SevenNet-l3i5+D3(BJ) (machine-learned potential) predicts that an ultrathin sheet of MgSn3O4 (Pmm2) (layer number N = 1) has an energy of cleavage of 0.37 J/m2.
GGA-PBE gives the (001) surface of InTe (Fm-3m) (15.7 Å film) a mean NN distance of 3.108 Å, a distance between the top and bottom atomic planes of the slab of 13.14 Å and a shortest interatomic distance of 3.055 Å.
HSE06@PBE predicts that an ultrathin sheet of t-BaSnF4 (layer number N = 1) has a valence band maximum below the vacuum level of 6.38 eV.
GGA-PBE predicts that the (11-20) face of TaNbC2 (R-3m) (thickness t = 4.7 Å) has a surface energy σ of 3.28 J/m2.
rev-vdW-DF2 predicts that v_S⁰ (site 2 of 6) in Sb4S3Se3 (Pm) (relative to the pure elements, supercell of 40 atoms) has a formation energy E_f of 1.77 eV.
GGA-PBE gives v_Se⁰ (next to 4 Cd) in CdZnSSe (P3m1) (cell size N_atoms = 32) an average nearest-neighbor outward relaxation at the defect site of -0.213 Å and a greatest distance moved by any host atom of 0.700 Å.
PET-MAD-S 1.6 (machine-learned potential) gives Au substituting for Mg (3-fold site) in Mg2AsI (P3m1) (under -0.75% of biaxial strain in the (0001) plane (on the ordered crystal's own axes), 1 in 18) an energy of substitution of 2.02 eV.
GGA-PBE gives HfZr3 (Imm2) a volume per atom of 23.2 Å^3/atom.
GGA-PBE predicts that the (0 1 0) face of CoCuSi2 (Pmn2_1) (thickness t = 5.2 Å) has a mean NN distance of 2.321 Å, a distance between the top and bottom atomic planes of the slab of 4.013 Å and a shortest interatomic distance of 2.256 Å.
MACE-MPA-0 (machine-learned potential) predicts that Pb2LaNbS3O3 (Pmm2) has a volume per atom of 24.5 Å^3/atom.
WC gives the (1 0 0) face of Co2NiSi6 (I4/mmm) (thickness t = 5.6 Å) a vacuum work function of 4.82 eV.
SevenNet-l3i5+D3(BJ) (machine-learned potential) predicts that an ultrathin sheet of LiOH (P4/nmm) (layer number N = 1) has an energy of cleavage of 0.47 J/m2.